hexagonal BaBiCs [P6$_{3}$/mmc]
functional: r2SCAN+rVV10
net magnetic moment: 0.0 μB/atom

tetragonal CoFO$_{3}$Sr$_{2}$ [P4/nmm]
functional: PBE
net magnetic moment: 0.0 μB/atom

triclinic Co$_{6}$GdLu$_{2}$ [P$\bar{1}$]
functional: r2SCAN
net magnetic moment: 0.0 μB/atom

orthorhombic B$_{2}$FeV [Amm2]
functional: r2SCAN
net magnetic moment: 0.5 μB/atom